Calculated properties

Q: What does r2SCAN+rVV10 give for the band of the O-H stretch of hydrogen-bonded OH bonded to Si (the higher in wavenumber of 2 such; one mode per cell) at the reacting site after the step O-SiH2I* + H2O → O-SiH2(OH)* + HI (earlier: SiH2I2 binds at O-H and loses I as HI) on (101) surface of α-cristobalite SiO2 with 4.9 Q³ silanols/nm² (cell area 1.6 nm²) (remark: such values missed their lab check in r2SCAN+rVV10; the product may have lower forms)?
A: The harmonic vibrational frequency is 3611 cm⁻¹ and the harmonic frequency with H replaced by D is 2629 cm⁻¹.

Task: estimate the GGA-PBEsol result for the band of the Ge-Si stretch of SiH3 bonded to Ge (one mode per cell) at the reacting site after the step SiH3CH3(g) → SiH3* + CH3* (at neighbouring atoms of two dimers in one row (bare Ge and bare Ge)) on Si (001) (2×1 phase, H-capped elsewhere) (cell area 2.4 nm²) (remark: the product may have lower forms).
Answer: harmonic vibrational frequency 341 cm⁻¹

Task: estimate the r2SCAN+rVV10 result for the band of the Si-N stretch of NH2 bonded to Hf and Si (mixed with the motion of the slab's own bonds; 4 modes per cell) at the reacting site before the step N-HfCl3* + NH3 → N-HfCl2(NH2)* + HCl (earlier: HfCl4 binds at N-H and loses Cl as HCl) on β-phase Si3N4 (0001) surface with areal densities of 6.0 NH2/nm² and 6.0 NH/nm² (cell area 1.5 nm²) (remark: such values missed their lab check in r2SCAN+rVV10).
Answer: intensity-weighted centroid of the harmonic frequencies 798 cm⁻¹ and harmonic frequency with H replaced by D 781 cm⁻¹

Task: estimate the r2SCAN+rVV10 result for the band of the O-H stretch of hydrogen-bonded OH bonded to two Hf (the higher in wavenumber of 2 such; one mode per cell) on amorphous HfO2 with a surface OH density of 6.7 nm⁻² (cell area 1.2 nm²) (remark: such values missed their lab check in r2SCAN+rVV10; one small patch, and a learned potential made the glass).
Answer: harmonic vibrational frequency 3527 cm⁻¹ and harmonic frequency with H replaced by D 2569 cm⁻¹

Task: estimate the rev-vdW-DF2 result for the band of the bend of OH bonded to two Al (the 3rd highest in wavenumber of 3 such; one mode per cell) at the reacting site before the step O-H* + SiMe3(NMe2) → O-SiMe3* + HNMe2 on hydroxylated α-Al2O3(0001), with 15.3 bridging OH per nm² (1.4 nm² cell) (remark: such values missed their lab check in r2SCAN+rVV10; less sure, as it couples to atoms that were held).
Answer: harmonic vibrational frequency 747 cm⁻¹

Q: What does rev-vdW-DF2 give for the band of the Si-Si stretch of SiH3 bonded to Si (mixed with the motion of the slab's own bonds; one mode per cell) at the reacting site after the step SiH4(g) → SiH3* + H* (at the two atoms of one dimer (bare Si and bare Si)) on clean Si0.5Ge0.5(001)-2×1 (2.5 nm² cell) (remark: the product may have lower forms)?
A: The harmonic vibrational frequency is 450 cm⁻¹.